Within r2SCAN meta-GGA, Sr2MgSbO6 in R-3 is found to have a Sr 4d contribution to N(EF) in states per eV per Sr atom of 0.044, a Sb 5s contribution to N(EF) in states per eV per Sb atom of 0.001, a Sb 5p contribution to N(EF) in states per eV per Sb atom of 0.008 and an O 2p contribution to N(EF) in states per eV per O atom of 0.69.
Ni9ScZn2 in P4/mmm, No. 123 was studied in r2SCAN meta-GGA, where its Sc 3d contribution to N(EF) in states per eV per Sc atom equals 0.29, its Ni 3d contribution to N(EF) in states per eV per Ni atom equals 0.69 and its Zn 3d contribution to N(EF) in states per eV per Zn atom equals 0.026.
Within r2SCAN+rVV10, Ba2BiSbSn in Pmmn, No. 59 is found to have a Ba 5d contribution to N(EF) in states per eV per Ba atom of 0.33, a Sn 5s contribution to N(EF) in states per eV per Sn atom of 0.053, a Sn 5p contribution to N(EF) in states per eV per Sn atom of 0.44, a Bi 6s contribution to N(EF) in states per eV per Bi atom of 0.019, a Bi 6p contribution to N(EF) in states per eV per Bi atom of 0.42 and a Sb 5s contribution to N(EF) in states per eV per Sb atom of 0.029.
CaCu2Si in R3m, No. 160 was studied in r2SCAN meta-GGA, where its Ca 3d contribution to N(EF) in states per eV per Ca atom equals 0.58, its Cu 3d contribution to N(EF) in states per eV per Cu atom equals 0.090 and its Si 3p contribution to N(EF) in states per eV per Si atom equals 0.34.